TiNbO4 [#65] was studied in DFT (LDA), where its density of states within about 0.2 eV of the Fermi level equals 0.593 states/eV per atom.
Within DFT-PBEsol, YbZn2Sb2 [#164] is found to have a density of states within about 0.2 eV of the Fermi level of 0.066 states/eV per atom, an elastic constant C11 of 94.03 GPa, an elastic constant C12 of 44.66 GPa, an elastic constant C13 of 30.40 GPa, an elastic constant C33 of 78.90 GPa and an elastic constant C44 of -3.33 GPa.
Within DFT-r2SCAN, Ni2TeO [#123] (remark: not the ground state) is found to have a density of states within about 0.2 eV of the Fermi level of 0.550 states/eV per atom, a mean Fermi velocity of 5.538 10⁵ m/s, a spin polarisation near the Fermi level of -0.14 % and a largest spin moment on one atom of 1.329 μB.
Zr2AlC MAX phase was studied in DFT (LDA), where its density of states within about 0.2 eV of the Fermi level equals 0.352 states/eV per atom.
Heusler Co2MnSi [#225] was studied in DFT (LDA), where its density of states within about 0.2 eV of the Fermi level equals 0.383 states/eV per atom, its mean Fermi velocity equals 4.230 10⁵ m/s, its spin polarisation near the Fermi level equals 58.78 % and its largest spin moment on one atom equals 2.800 μB. In the lab, it shows an ordered moment of 3.6 μB (L21, for Mn).
SnTiC2 [#166] was studied in revPBE, where its density of states within about 0.2 eV of the Fermi level equals 0.224 states/eV per atom and its mean Fermi velocity equals 4.945 10⁵ m/s.
Cu5NiSn2 [Pmm2] was studied in DFT-PBE, where its density of states within about 0.2 eV of the Fermi level equals 0.349 states/eV per atom.
Within DFT-PBEsol, IrCuAl2 [P63mc] (+1.2% uniaxial strain along [1-100]) is found to have a density of states within about 0.2 eV of the Fermi level of 0.412 states/eV per atom, an energy relative to the unstrained cell of 1.365 meV/atom and a uniaxial stress, positive in tension of 2.479 GPa.